{"compound": "Zr3Ti3Sn2P", "space_group": "P-62m", "method": "r²SCAN", "density of states within about 0.2 eV of the Fermi level [states/eV per atom]": 0.356}